Calculated properties

formula, case, method, remark, mean energy of the fourth-lowest Ti d level in the conduction band (above the valence band edge) [eV], bottom of the fourth-lowest Ti d level in the conduction band (above the valence band edge) [eV], top of the fourth-lowest Ti d level in the conduction band (above the valence band edge) [eV], filling of the fourth-lowest Ti d level in the conduction band [%], share on Ti of the fourth-lowest Ti d level in the conduction band [%]
InGaZnO4 (R3m) with Ti on 6.25% of the Ga sites (7.7×10²⁰ cm⁻³), "crystal with Ga and Zn in separate layers, periodic array of neutral dopants, at the undoped r2SCAN lattice, no spin-orbit coupling", TASK on r2SCAN geometries, "not checked against measurements; dopant states pin the Fermi level, so the carrier count is an estimate", 5.74, 5.44, 5.97, 0.0, 38